Computed values

| Crystal | System | Method | Remark | Result |
|---|---|---|---|---|
| reaction Ru(hfac)2(CO)* → Ru(hfac)(CO)* + hfac* on Ru(0001) | hfac: hexafluoroacetylacetonate | optB88-vdW//rev-vdW-DF2 | the same calculation in rev-vdW-DF2 missed its lab check; the saddle has no imaginary mode on a rigid slab | activation barrier from the adsorbed reactant 1.00 eV |
| CH$_{2}$N(ads) → HCN(ads) + H(ads) on Si-terminated RhSi(011) (MnP type, axes b < a < c) | - | optB88-vdW//rev-vdW-DF2 | the same calculation in rev-vdW-DF2 missed its lab check | activation barrier from the adsorbed reactant 1.03 eV |
| formation of MoO* and Br* from MoOBr* on the Mo/N-terminated β-Mo$_{2}$N(001) slab | - | r²SCAN+rVV10//rev-vdW-DF2 | the same calculation in rev-vdW-DF2 missed its lab check; the saddle has no imaginary mode on a rigid slab | activation barrier from the adsorbed reactant 0.83 eV |
| SiHOC(CH$_{3}$)(CHC(CH$_{3}$)(O))(a) → SiOC(CH$_{3}$)(CHC(CH$_{3}$)(O))(a) + H(a) on CoSi (100) with Co/Si termination | - | rev-vdW-DF2 | this method missed its lab check | activation barrier from the adsorbed reactant 0.43 eV |
| Si$_{2}$H$_{6}$* → SiH$_{3}$SiH$_{2}$* + H* on Mo(110) precovered with 10.7 O/nm² | 1.12 nm² of surface per periodic cell | rev-vdW-DF2 | this method missed its lab check on clean surfaces' barriers; the layer rearranges into a higher form than its reference, and a lower one may exist; an adsorbate has partly split; an adsorbed state may be short-lived; it may split as it lands; the layer has a lower arrangement that the search missed; the barrier may be too low, as DFT didn't follow the whole path | activation barrier from the adsorbed reactant 0.48 eV |
| reaction HCl* → Cl* + H* on Al/Ni-terminated NiAl(110) precovered with 8.5 Cl per nm² | 0.94 nm² of surface per periodic cell | rev-vdW-DF2 | this method missed its lab check on clean surfaces' barriers; the barrier may be too high, as the path starts above the reactants' lowest state | activation barrier from the adsorbed reactant 1.05 eV; reverse activation barrier from the separately adsorbed products 0.84 eV; energy of the transition state relative to the gas-phase reactant 0.91 eV; energy of the transition state less that on the clean surface, both relative to the gas 0.99 eV |
| reaction Rh(C2H4)2(Cp)* → Rh(cyclo[CCHCHCHCH])(C2H4)2* + H* on Rh(211) precovered with 15.7 H per nm² | 1.78 nm² of surface per periodic cell | rev-vdW-DF2 | this method missed its lab check on clean surfaces' barriers | activation barrier from the adsorbed reactant 0.46 eV |
| CH$_{2}$* dissociation to CH* + H* at the (110) surface of tungsten | - | RPBE//rev-vdW-DF2 | - | activation barrier from the adsorbed reactant 0.15 eV |